First-principles data

CsRbAlGaS4 (#5)
functional: rev-vdW-DF2
remark: doubtful: it includes the strain energy of another functional's geometry
energy of mixing from CsRbAl2S4 and CsRbGa2S4 in the C2 structure: 1.351 meV/atom